{"compound": "perovskite-phase SrTiO3 with Hf occupying 1 of the Ti sites in 4 formula units", "system": "(001) layer strained to match SrRuO3 in plane, space group P1, pseudocubic setting with a ≤ b", "method": "DFT-LDA", "remark": "not checked against measurements; functionals give different space groups; for one orientation of the dopants", "unit-cell dimension a [Å]": 3.864, "length of lattice vector b [Å]": 3.864, "c-axis lattice constant [Å]": 3.964, "volume per formula unit [Å^3]": 59.19, "avg. ∠M–X–M (X = anion linking MX₆ octahedra) [degrees]": 168.2}
{"compound": "intermetallic Zr2Ag", "space_group": "I4/mmm, tetragonal", "measured": "a = 3.246, c = 12.004 Å (MoSi2 type)", "method": "RPBE", "unit cell dimension a [Å]": 3.282, "c-axis lattice parameter [Å]": 12.290}